First-principles data

hexagonal Zr₅Sn₃ (space group P6₃/mcm), r2SCAN lattice parameters and atomic positions by r2SCAN+SOC + Boltzmann transport with a constant mean free path (remark: not checked against measurements) => relative resistivity change in a transverse magnetic field (orbital effect, averaged over three axes, B times mean free path of 100 T nm) 2.1 %, relative resistivity change in a transverse magnetic field (orbital effect, averaged over three axes, B times mean free path of 1000 T nm) 47 %, ordinary (orbital) longitudinal magnetoresistance averaged over three axes at a field–mean-free-path product of 100 T nm 0.78 %, ordinary (orbital) longitudinal magnetoresistance averaged over three axes at a field–mean-free-path product of 1000 T nm 14 %
an O vacancy near the interface of SiO2 on the polar faces of 4H-SiC, 2.5 Å into the amorphous SiO2 from interface 2, the C face, (000-1), of 4H-SiC against SiO2, at a site bonded to 2 Si by HISS (remark: one site in one model; the same calculation in HSE06 missed its lab check) => effective Hubbard correlation energy U of the defect at charge +1 -0.99 eV, effective Hubbard correlation energy U of the defect at charge 0 3.85 eV, effective Hubbard correlation energy U of the defect at charge -1 0.56 eV
tetragonal (P42/nmc) ZrO₂:La with La at a cation-site fraction of 6.25% and compensating V_O at an O-site fraction of 1.56%, on a (001) polar-phase template at -3% epitaxial strain, in its own energetically favored orientation, one Zr₃₀La₂O₆₃ quasirandom configuration by DFT (r2SCAN) (remark: not checked against measurements) => orientationally averaged ε∞ 5.00
rutile TiO2, (111) film strained 25% of the way to the lattice of IrO2, space group C2/m, the ideal rutile cell's axes a ≤ b by r2SCAN+rVV10 (remark: this method missed its lab check; its symmetry isn't settled; r2SCAN+rVV10 missed a lab check of how strain shifts anatase's soft mode; undoped rutile TiO2 comes out much too soft) => frequency of the soft mode polarized along a 110 cm-1, soft-mode frequency ωs in the b direction 110 cm-1, soft TO mode frequency for E ∥ c 77 cm-1, ratio of the soft-mode dielectric strength to the ionic permittivity along a 0.44, soft-mode dielectric strength normalised to the sum over all polar phonons (E ∥ b) 0.44, soft-mode dielectric strength normalised to the sum over all polar phonons (E ∥ c) 0.33
bare buckled-dimer Ge(100), p(2×2) cell, following oxygen adsorption to 3.1 × 10¹⁴ cm⁻², 1.28 nm² supercell by HSE06//r2SCAN+rVV10 (remark: a rebuilt layer, which a real surface needn't reach; r2SCAN+rVV10 missed its lab check on level shifts) => surface-modification-induced change in vacuum level relative to the electrostatic potential at the slab center 0.11 eV
sinoite (disilicon dinitride oxide), H interstitial, defect charge +1, C1 point symmetry by RPBE at r2SCAN's lattice => d(H–N) at the defect 1.040 angstrom, d(H···O) from the defect H to the closest acceptor it faces 2.461 angstrom
monoclinic HfO2 (space group P21/c), Ba on Hf's site by hybrid DFT (HSE06) (remark: this charge state isn't settled) => closest barium–oxygen distance, charge state +4 2.37 angstrom, distance of the Ba atom from the lattice site, charge +4 0.65 angstrom, closest barium–oxygen distance, charge state +2 2.38 angstrom, distance of the Ba atom from the lattice site, charge +2 0.88 angstrom, closest barium–oxygen distance, charge state 0 2.34 angstrom, distance of the Ba atom from the lattice site, charge 0 0.34 angstrom
orthorhombic dinickel silicide (space group Pnma), (111) surface, outer planes as cut: Si/Si/Ni/Ni at depths of 0.0/0.2/0.8/0.9 Å, axes: 5.0 × 3.7 × 7.0 Å by RPBE//rev-vdW-DF2 (remark: not checked against measurements) => surface energy γ (at mid-range chemical potentials) 1.9 J m-2
SiMe3Cl adsorbed on bare β-Si3N4(0001), coverage 0.67 per nm², intact by ωB97M-V//r2SCAN+rVV10 (remark: not checked against measurements; the surface is metastable, as it has a lower form; at best metastable, as a reacted form is lower in r2SCAN+rVV10) => adsorption energy E_ads (negative = exothermic) -1.36 eV
a-SiC:H (42 at.% H, Si₄₀C₄₄H₆₀), one CO2 molecule, TS geometry at one supercell's bottleneck, centred 1.48 Å from the nearest atom of the empty host, with a closest C–H contact of 2.00 Å by r2SCAN+rVV10 (remark: the glass is a bond-switching model; for the intact gas, which may also react with the glass) => overall charge on the molecule by Bader partitioning -0.08 e, largest bond distance within the molecule 1.169 angstrom, max. glass-atom displacement 0.99 angstrom, glass strain energy 0.44 eV
amorphous SiO2 with 4.1 OH per nm², reaction Ru(dmbd)(CO)3 → Ru(dmbd)(CO)2* + CO (Ru(dmbd)(CO)3 = tricarbonyl(2,3-dimethylbutadiene)ruthenium) at a full inhibitor layer of butylphosphonic acid (bound by BuPO3H2 + OH* → PC4H10O3* + H2O; 3.4 per nm²), less one molecule per cell,, 1.45 nm² cell by ωB97M-V//r2SCAN+rVV10 (remark: not checked against measurements; from a constrained structure, not a true saddle; one patch of a glass that a learned potential made; the constraint may raise the top; the slab has a lower form; the true top may be higher) => transition-state energy referenced to the reactants at infinite separation 1.73 eV, activation energy Ea referenced to the adsorbed state 2.66 eV
wurtzite CdSe (space group P63mc), interstitial Ti by hybrid DFT (HSE06) (remark: a lower state may be missing; a charge may not be stable; this method missed its lab check on levels) => 300 K emission peak width (FWHM) for capture of a CBM electron by the +3 charge state 0.31 eV
fragmentation of an isolated CF₃CH₂OH molecule into CF₃⁻ and CH₂OH upon electron attachment, parent molecule: 2,2,2-trifluoroethanol by ωB97M-V//ωB97X-D3(BJ) (remark: not checked against measurements) => thermodynamic threshold energy at 0 K 2.28 eV
an extra K atom in phosphosilicate glass with one P to eight Si, charge +1, mean over cells by HSE06 on r2SCAN geometries (remark: not checked against measurements; the glass is a bond-switching model) => activation barrier for moving 10 Å from the ground-state site 1.10 eV
cyclo[CH₂CH₂CH₂CH₂CH](ads) → cyclo[CH₂CH₂CH₂CHCH](ads) + H(ads) over Si-terminated TaSi₂ (10-12) by harmonic transition-state theory on optB88-vdW//rev-vdW-DF2 (remark: the same calculation in rev-vdW-DF2 missed its lab check on barriers) => log10 k_fwd (s⁻¹) at 200 °C 2.3, log10 k_fwd (s⁻¹) at 300 °C 4.2, log10 k_fwd (s⁻¹) at 400 °C 5.5, log₁₀(k_−1/s⁻¹), reverse step, per site with θ = 1 for each reacting adsorbate, T = 300 °C 5.9
amorphous ternary oxide containing indium and gallium in a mole ratio of 1 to 1, In atom (bonded to 6 O; 3.68 Å from the defect) at interstitial H (charge -1; as H on metal; nearest metals Ga at 1.7 Å, Ga at 2.2 Å, In at 2.3 Å, In at 2.9 Å and Ga at 3.1 Å) by LAK on r2SCAN geometries (remark: such values missed their lab check, which had only other elements; a learned potential made the glass; usually not the lowest form at this charge; includes a lasting rearrangement of the glass) => ¹¹⁵In quadrupole coupling C_Q (eQV_zz/h) -223 MHz
PbHfO₃ with the defect pyrochlore structure, stress-free, space group Ima2 by r2SCAN+rVV10 (remark: not checked against measurements; the defect-pyrochlore cell's phonons weren't tested) => smallest of the lattice parameters a, b and c 10.848 angstrom, middle lattice parameter 10.848 angstrom, longest cell parameter 11.122 angstrom, cell volume per formula unit 81.79 Å³, maximum displacement d_max from ideal sites 2.14 angstrom
monoclinic (P21/c) HfO2 with Al on 12.5% of the cation sites and compensating vacancies on 3.12% of the O sites, with the dopants clustered on neighbouring sites, stress-free, Hf28Al4O62 cell by DFT (LDA) (remark: not checked against measurements) => min(apc, bpc, cpc) 5.022 angstrom, intermediate pseudocubic lattice parameter 5.080 angstrom, longest cell edge in the pseudocubic setting 5.195 angstrom
CH₃ adlayer on Al-terminated Al₃Ta(110), supercell area of 1.4 nm² by optB88-vdW//rev-vdW-DF2 (remark: not checked against measurements; the surface itself rearranges; may be far too high, as forms that rebuild the surface were set aside) => average chemisorption or physisorption energy per adsorbate at 12.9 per nm², negative if bound -1.45 eV
gaseous Rh(C2H4), name: (ethylene)rhodium by ωB97M-V//ωB97X-D3(BJ) (remark: spin-contaminated) => Rh 5s weight in the excess-electron MO of the relaxed anion 68 %, Rh 4d weight in the excess-electron MO of the relaxed anion 20 %, portion of the geometry-optimised anion's extra-electron orbital falling outside the shells occupied in the free atoms 9 %, r_rms (added-electron orbital, anion at its optimized geometry) 2.6 angstrom
SiH₃SiH₂* dissociation to SiH₃* + SiH₂* on NiSi₂(111)-Si by RPBE//rev-vdW-DF2 (remark: not checked against measurements) => reaction energy at infinite separation of the adsorbed species -0.10 eV
amorphous In-Ga-Zn-O (In:Ga:Zn = 1:1:4), O atom (bonded to 1 Ga and 2 Zn at 1.85 to 1.97 Å), non-defective cell, melt-quench realization 2 by HSE06 on r2SCAN geometries (remark: such values missed their lab check; a learned potential made the glass) => oxygen-17 quadrupolar coupling C_Q 4.62 MHz
4H-silicon carbide, B substitutional on Si neighboring a B substitutional on C, most stable configuration of each charge state by DFT (r2SCAN) (remark: the pair may not be bound; not checked against measurements) => E(-2/-1) - E_VBM 1.45 eV, shift per unit pressure of the (-1/-2) defect level measured from the valence band edge, ET − EV 2 meV/GPa, rate of change with pressure of EC − ET for the (-1/-2) level 0 meV/GPa
amorphous carbon-doped silicon oxide (SiCOH) with a methyl/Si molar ratio of unity (represented by Si₂₂C₂₂O₃₃H₆₆), reaction Si-CH3 + NH3 → Si-NH2 + CH4 of one molecule with one Si-CH3 bond, attack at the Si of one SiO3C1 unit, 1.85 Å bond taken as typical, leaving C attached to 3 H and 1 Si at 110°, 111° and 112° to this bond by r2SCAN on r2SCAN+rVV10 geometries (remark: the same calculation in r2SCAN+rVV10 missed its lab check on reaction energies; the glass is a bond-switching model) => final-state energy relative to the free reactant molecule and pristine glass (by-product in the gas phase, negative if exoergic) -0.74 eV
amorphous In-Ga-Zn oxide (In:Ga:Zn = 1:3:2), Zn atom (bonded to 5 O; 3.94 Å from the defect) at interstitial H (charge +1; as a hydroxyl; nearest metals Ga at 2.5 Å, Ga at 2.6 Å, In at 2.9 Å, In at 3.3 Å and Zn at 3.5 Å) by DFT (r2SCAN) (remark: such values missed their lab check; a learned potential made the glass) => C_Q (e²qQ/h) of ⁶⁷Zn 15.1 MHz, quadrupole asymmetry parameter η 0.25
(10-10) face of AlN with all outermost Al singly NH₂-terminated and all outermost N singly H-terminated, reaction NH2* + aniline → NHPh* + NH3 (surface group's replacement), cell area 0.93 nm² by HSE06-D3(BJ)//r2SCAN+rVV10 => vacuum-aligned lowest empty level of the slab after reaction and purge of any gaseous product -1.34 eV
non-crystalline Al₂O₃ with 7.2 surface OH groups per square nanometer, reaction [C2H3O2]* + MoOF4 → F* + [C2H3O2]MoOF3* at a full inhibitor layer of acetic acid (bound by AcOH + OH* → C2H3O2* + H2O; 5.4 per nm²), surface cell area 1.11 nm², p = 10 Pa by transition-state theory on r2SCAN+rVV10 (remark: not checked against measurements; from a constrained structure, not a true saddle; one patch of a glass that a learned potential made; the constraint may raise the top; the reference layer relaxed to a lower form; the slab has a lower form; the top lies beyond the product, and no barrier on the way was located; with estimated vibrations) => log10 of the prefactor of the reaction from the adsorbed state in s⁻¹ at 400 °C 13.2
tetragonal (P42/nmc) ZrO₂:Ga with Ga at a cation-site fraction of 12.5% and compensating V_O at an O-site fraction of 3.12%, fully relaxed, single Zr₂₈Ga₄O₆₂ SQS by HSE06 on r2SCAN+rVV10 geometries (remark: not checked against measurements; the polar phase is strongly distorted; the tetragonal cell is distorted, and is tetragonal only on average) => offset of the highest occupied level from that of the polar Pca2_1 phase, aligned at the anions 0.01 eV, conduction-band-minimum shift from the polar Pca21 phase's value, anion-aligned -0.03 eV
Ni adatom on freestanding monolayer 1T-HfS₂ by hybrid DFT (HSE06) (remark: a hybrid suits the metal reservoir poorly; not checked against measurements) => neutral-state formation energy with face-centred cubic nickel as the reference phase 0.45 eV
Re2C (space group P63/mmc) by DFT (PBEsol) (remark: not checked against measurements) => combined area of the spin-up and spin-down Fermi surfaces 28.4 Å⁻², Fermi velocity averaged over the Fermi surface 8.35 ×10⁵ m/s, density of states at the Fermi level 0.241 states/(eV atom)
the fourth transition state in the aqueous cleavage of the Si-N bond of Si(NH2)3-NHSiH3 (a cluster model of silicon nitride) by acid hydrolysis with H3O⁺, 3 further explicit waters, etchant at 1 mol/L, associative path; at this point: 3 H transfers by ωB97M-V/SMD//B3LYP-D4 => Wiberg index of the scissile Si–N bond to the leaving group 0.69, intrinsic atomic orbital (IAO) charge on the Si center 1.72 e, IAO partial charge of the leaving nitrogen atom -1.19 e
O at the (20-21)[1-210] symmetric tilt grain boundary in hcp Ru, interstitial, 4.18 solute atoms per nm² by LAK + Landauer transport (remark: the same calculation in r2SCAN missed its lab check on pure metals' clean boundaries; may not be converged) => excess specific resistance relative to the clean boundary 0.154 fΩ m², specific resistance 0.620 fΩ m², mean electron reflectance 48.2 %, Landauer conductance per unit area 0.7779 ×10¹⁵ S/m²